DFT results

- isolated slab with 6 metal-atom layers built from bulk ferroelectric Pca21 ZrO2 in the (100) orientation, polarization along c, 1×2 supercell of 51 Å², unpassivated, 2 Nd on Zr sites plus 1 V_O, dopants in the central layers: PBEsol on r2SCAN+rVV10 geometries (remark: not checked against measurements; the doped film is only metastable) E_sol, Nd from hexagonal Nd2O3, monoclinic ZrO2 given off 0.574 eV per Nd, magnitude of the doping-induced change in the vacuum-level step 0.38 eV